Computed values

crystal, symmetry, method, result
orthorhombic Mg1 Pt2 Sc1 Y1, No. 22, DFT-r2SCAN, density of states within about 0.4 eV of the Fermi level 0.632 states/eV per atom; highest zone-centre vibration of the computed cell 354.0 cm⁻¹
Ta3W6NbNi2, Immm, DFT-PBEsol, density of states within about 0.4 eV of the Fermi level 0.822 states/eV per atom; shear modulus (Hill average) 94.15 GPa; Young's modulus (Hill average) 252.0 GPa; Poisson's ratio (Hill average) 0.339; longitudinal speed of sound in a polycrystal 4.823 km/s; transverse speed of sound in a polycrystal 2.383 km/s